[r2SCAN] Zr5O2N in C2/c: shear modulus = 110 GPa, Young's modulus = 275 GPa
[r²SCAN+rVV10] PtGaSn in P4/nmm: shear modulus = 30 GPa, Young's modulus = 84 GPa
[r2SCAN] Os5ZnSi4 in P4/mmm: shear modulus = 111 GPa, Young's modulus = 295 GPa
[r²SCAN+rVV10] Y3In5S12 in P21/m: shear modulus = 28 GPa, Young's modulus = 75 GPa
[r2SCAN] NbCo4Ga3 in Im-3m: shear modulus = 92 GPa, Young's modulus = 233 GPa
[r2SCAN] NbAg8Ge7Si8P24 in Cm: shear modulus = 39 GPa, Young's modulus = 101 GPa
[r2SCAN] Ti3SiN2 in P63/mmc: shear modulus = 138 GPa, Young's modulus = 342 GPa
[r2SCAN] LiCd2InSe4 in Pmn21: shear modulus = 15 GPa, Young's modulus = 39 GPa